DFT results

Crystal; Symmetry; Theory; Heat of formation [eV atom⁻¹]
BaTiP2O8; P-3m1; SevenNet-0+D3(BJ) (machine-learned potential); -2.80
ScPt2Si2; #139; DFT (PBEsol); -0.95
AgAsO3; #148; DFT (PBEsol); -0.94
BaSr2Y4O9; #146; SevenNet-l3i5 (machine-learned potential); -3.19
TaMoS3Se; #156; HSE06+D3(BJ); -1.05
TiIrCu4; #216; WC; -0.16
ordered Mg0.6Hg0.4Se; #160; r²SCAN+rVV10; -0.95
YNiHgSi2; I-4m2; SCAN; -0.45
Ta8Al; #139; PET-OMat-S (machine-learned potential); -0.04
TaSnS3Se; #156; HSE06+D3(BJ); -0.68
YPt2Ga3; #191; AM05; -0.83
NaLi3HfS4; #215; DFT (PBEsol); -1.34